Computed values

Formula, Symmetry, System, Theory, Remark, ΔE_sub [eV]
TaWMo3 intermetallic, "I4mm, tetragonal", "Nb replacing W, substitution level 1/5", AM05, doubtful: it includes the strain energy of another functional's geometry, -0.25
indium gallium arsenide In3GaAs4, "P-4m2, tetragonal", "Ge replacing In (site 3 of 3), substitution level 1/12", r2SCAN, doubtful, 1.25
barium tantalum oxide Ba4Ta2O9, "P6_3/m, hexagonal", "Ge replacing Ta, substitution level 1/4", r2SCAN, -, 7.29
Mg2Zn5S6Se, "R3m, rhombohedral", "Al replacing Zn (site 5 of 5), substitution level 1/15", r2SCAN, -, 1.36